At the HSE level, Ca2YGa3HfSi2O14 (space group C2) shows a magnetic moment per atom of 0.00 μ_B/atom. At the r²SCAN-L level, NiAs-type PtBi (space group P63/mmc) shows a magnetic moment per atom of 0.00 μ_B/atom. At the r²SCAN+U+rVV10 level, CoMnO₄ (space group Pmm2, orthorhombic) shows a magnetic moment per atom of 0.17 μ_B/atom. At the r²SCAN level, Nd2MgGeO6 (space group P21/c) (remark: 4f moments left out) shows a magnetic moment per atom of 0.00 μ_B/atom. At the r²SCAN level, Sm₂Pt₂O₇ (space group Fd3̄m, cubic) (remark: 4f moments left out) shows a magnetic moment per atom of 0.00 μ_B/atom. According to r²SCAN, NiIn₂ (space group I4/mcm, tetragonal) has a magnetic moment per atom of 0.00 μ_B/atom. At the r²SCAN level, antiperovskite MgCo₃C (space group Pm3̄m, cubic) shows a magnetic moment per atom of 0.00 μ_B/atom. At the r²SCAN level, TiW₂Ga₂B₄ (space group Immm, orthorhombic) shows a magnetic moment per atom of 0.00 μ_B/atom. According to r²SCAN+rVV10, LiGaGeSe4 (space group I-4) has a magnetic moment per atom of 0.00 μ_B/atom. According to r²SCAN, LaFe₄Co₅Si₄ (space group I4/mcm, tetragonal) (remark: the magnetic order is undecided) has a magnetic moment per atom of 0.00 μ_B/atom. According to r²SCAN, Ir₁₃Al₁₂Si₁₆ (space group Pm3̄m, cubic) has a magnetic moment per atom of 0.00 μ_B/atom. According to r²SCAN, GaAs₂O₆ (space group P6₃, hexagonal) has a magnetic moment per atom of 0.00 μ_B/atom. At the r²SCAN level, LuNi₃Rh₃As₄ (space group P6̄m2, hexagonal) shows a magnetic moment per atom of 0.00 μ_B/atom. According to r²SCAN, Y₂HfO₅ (space group Cmcm, orthorhombic) has a magnetic moment per atom of 0.00 μ_B/atom. According to r²SCAN, WSi₂O₇ (space group P4₂2₁2, tetragonal) has a magnetic moment per atom of 0.00 μ_B/atom. According to r²SCAN, NbMn₆Ge₆ (space group P6/mmm, hexagonal) (remark: the magnetic order is undecided) has a magnetic moment per atom of 0.00 μ_B/atom. At the r²SCAN+rVV10 level, Li3Sb(OH)6Cl2 (space group P63mc) shows a magnetic moment per atom of 0.00 μ_B/atom. At the r²SCAN level, Ag15Pt2Ir15S32 (space group P2/m) shows a magnetic moment per atom of 0.00 μ_B/atom. According to r²SCAN+rVV10, Hf2CI2 (space group P-3c1) has a magnetic moment per atom of 0.00 μ_B/atom. At the r²SCAN+rVV10 level, TaIr₂AlSb₂ (space group I4̄2d, tetragonal) shows a magnetic moment per atom of 0.00 μ_B/atom. According to r²SCAN+rVV10, InTa₂Se₄ (space group Pmm2, orthorhombic) has a magnetic moment per atom of 0.00 μ_B/atom. At the r²SCAN+D4 level, SiTeS (space group Pnnn) shows a magnetic moment per atom of 0.00 μ_B/atom. At the r²SCAN level, Y₇Pd₂Au (space group Cmc2₁, orthorhombic) shows a magnetic moment per atom of 0.29 μ_B/atom. At the r²SCAN level, Cu₆Au₃Ge (space group P2₁/m, monoclinic) shows a magnetic moment per atom of 0.00 μ_B/atom.